Q: What does r²SCAN give for a substitutional Au impurity at the Rh site (Au_Rh) (next to 4 Ni and 8 Rh) in Ni2Rh3 [I4/mmm, tetragonal] (1/15 substitution)?
A: The unit-cell edge length a is 2.667 Å, the lattice constant c is 17.75 Å, the average bond length at the dopant site (12 nearest neighbors) is 2.688 Å and the relative change in mean atomic volume is 1.114 %.

Task: estimate the OFR2 result for D022 Al3Ta.
Answer: D(E) averaged from about 0.4 eV below to about 0.4 eV above EF 0.182 states/eV per atom

Task: estimate the r2SCAN+rVV10 result for GaPd2LaMg [I-4m2, tetragonal].
Answer: D(E) averaged from about 0.4 eV below to about 0.4 eV above EF 0.552 states/eV per atom

Q: What does GGA-PBEsol give for a substitutional In impurity at the Cd site (In_Cd) in Hg3CdSe4 [I-42m, tetragonal] (1/4 substitution)?
A: The substitution energy E_sub is 0.3 eV.